Simulation summary

Calculations on a random solid solution of Bi$_{2}$Te$_{0.733}$Se$_{2.267}$ (R$\bar{3}$m) with HSE06 hybrid DFT yield a gap from the valence-band maximum to the conduction-band edge at zone-boundary k = (0, 0, 1.5) of 1.00 eV. Calculations on the Al$_{As}$ defect in arsenic triselenide (Pnma) (site 4c at 0.37 0.25 0.96, in the growth that favours it most) with r2SCAN+rVV10 with HSE06 band edges (remark: further charges may be stable; The perfect crystal gains by a distortion that a defect or a carrier set off in another calculation, so it is probably unstable at 0 K, and these numbers are for the undistorted form) yield an E$_{form}$ at the VBM (q = 0) of 0.48 eV and an E$_{form}$ at the VBM (q = -2) of 2.76 eV. With r2SCAN with HSE06 band edges, we obtain for the B$_{Si}$ defect in osmium sesquisilicide (Pbcn) (site 8d at 0.18 0.06 0.59, in the growth that favours it most) a formation energy with the Fermi level at midgap of 1.21 eV. Calculations on a (10$\bar{1}$)-oriented Sr$_{2}$TmTaO$_{6}$ surface (#14) (outermost layer O, subsurface O and O, from the bulk band edges) with r2SCAN meta-GGA (remark: 4f levels left out) yield an electron affinity of 1.88 eV. With r2SCAN+rVV10, we obtain for PuCeCl$_{5}$ (P2$_{1}$/m) a formation energy per atom of -2.54 eV/atom. With r2SCAN meta-GGA, we obtain for the (10-11) surface of Mg2Cu3Si (P63/mmc) (ending in Mg over 2 Cu) a work function Φ of 4.13 eV. Calculations on the Cu$_{i}$ defect in monoclinic hafnium oxide with HSE06 hybrid DFT yield a M$_{tot}$ (q = +3) of 0 μB, a M$_{tot}$ (q = +2) of 1 μB, a M$_{tot}$ (q = +1) of 0 μB and a M$_{tot}$ (q = -1) of 0 μB. Calculations on a neutral Au vacancy in Ca6Au5 (Immm) (site 4i at 0 0 0.17, Au-rich) with r2SCAN meta-GGA yield an E$_{f}$ (unrelaxed) of 1.50 eV. Calculations on PtBaP (110) (P2$_{1}$3) (terminated by Ba over PtBaP) with r2SCAN meta-GGA yield an outward shift δz of outer Ba atoms with respect to mid-slab of -0.14 angstrom. Calculations on ZnNbZr$_{2}$ (100) (P4/mmm) (terminated by 2 Zr over NbZn) with r2SCAN meta-GGA yield a work function Φ of 3.43 eV. Calculations on the V$_{Ag}$ defect in InMg$_{2}$AgS$_{4}$ (I$\bar{4}$2m) with r2SCAN with HSE06 band edges (remark: further charges may be stable) yield an emission linewidth at 300 K for electron capture by the 0 charge state of 0.41 eV. Calculations on Cs2ThBr8 (C2/m) with r2SCAN+rVV10 yield an energy above the hull (EAH) of 89 meV per atom, an energy of cohesion of 3.42 eV/atom, a density of 3.90 g/cc and a formation energy with SOC of -1.618 eV/atom. With r2SCAN with HSE06 band edges, we obtain for the Li$_{Zn}$ defect in ZnCdMg$_{2}$O$_{4}$ (I$\bar{4}$2m) (in the growth that favours it most) (remark: further charges may be stable) a formation energy with the Fermi level at midgap of 1.32 eV. Calculations on the Cr$_{Mg}$ defect in Zn$_{7}$MgSe$_{8}$ (F$\bar{4}$3m) with r2SCAN with HSE06 band edges yield a number of singly occupied orbitals in the +2 charge state of 2, a number of singly occupied orbitals in the +1 charge state of 3, a number of singly occupied orbitals in the 0 charge state of 4 and a number of singly occupied orbitals in the -1 charge state of 5. Calculations on the La$_{i}$ defect in Bi$_{3}$Mg$_{3}$La (R$\bar{3}$) (in the growth that favours it most) with r2SCAN+rVV10 with HSE06 band edges yield a formation energy with the Fermi level at midgap of 0.15 eV. Calculations on yttrium scandate (10$\bar{1}$1) (P6$_{3}$/mmc) (terminated by a half-occupied layer of Y over 2 O, from the bulk band edges) with HSE06 hybrid DFT yield an ionization potential of 5.51 eV. Calculations on cobalt sulfate (011) (Pnma) (terminated by O over a half-occupied layer of Co and O) with r2SCAN+U yield an E$_{SS}$ − E$_{V}$ (filled surface states) of 0.23 eV, a surface LUMO depth below the bulk conduction band minimum of 0.14 eV and a tensile surface stress τ averaged over in-plane directions of -0.5 N/m. Calculations on the Nb$_{W}$ defect in orthorhombic yttrium tungstate (site 8d at 0.14 0.11 0.38) with DD-RSH-CAM (remark: further charges may be stable) yield a (1+/2+) level relative to the valence band maximum of 2.88 eV, a (1+/2+) level's depth below the conduction band minimum of 6.06 eV, a (1-/1+) level relative to the valence band maximum of 3.41 eV and a (1-/1+) level's depth below the conduction band minimum of 5.54 eV. With HSE06 hybrid DFT, we obtain for a random solid solution of WS$_{1.879}$Te$_{0.121}$ (R3m) a calculated VBM–CBM gap of 1.61 eV. Calculations on the Zn$_{Al}$ defect in spinel zinc thioaluminate with r2SCAN with HSE06 band edges (remark: further charges may be stable) yield a (1-/0) level relative to the valence band maximum of 0.76 eV and a (1-/0) level's depth below the conduction band minimum of 2.68 eV. Calculations on VNbF$_{6}$ (011) (P$\bar{1}$) (terminated by F over 2 F, from the bulk band edges) with HSE06 hybrid DFT yield an ionization potential of 5.68 eV. With r2SCAN meta-GGA, we obtain for Al$_{4}$PdY$_{5}$ (105) (P4/mmm) (terminated by Al4PdY5 over Al4PdY5) a tensile surface stress τ averaged over in-plane directions of 1.5 N/m. Calculations on the F$_{O}$ defect in calcium ferrite-type strontium scandate (site 4c at 0.38 0.25 0.52) with HSE06 hybrid DFT (remark: further charges may be stable) yield a (0/1+) level relative to the valence band maximum of 5.12 eV and a (0/1+) level's depth below the conduction band minimum of 0.04 eV. With DD-RSH-CAM, we obtain for the Li$_{Zn}$ defect in ZnMg$_{3}$Se$_{4}$ (P$\bar{4}$3m) (remark: further charges may be stable) a (1-/1+) level relative to the valence band maximum of 0.86 eV and a (1-/1+) level's depth below the conduction band minimum of 3.26 eV.